Task: estimate the ωB97X-D3(BJ) result for the gas-phase reaction Ru(C2H5)Cp(CO) + C6H5OH → RuH(OC6H5)(C2H5)Cp(CO) (second reactant: a molecular model of a phenolic hydroxyl; surface modeled: an oxidised carbon mask, or a resist) (remark: a species has a lower, rearranged form; the path may end in a higher isomer of the product).
Answer: zero-point energy difference (products minus reactants) 0.6 kJ mol⁻¹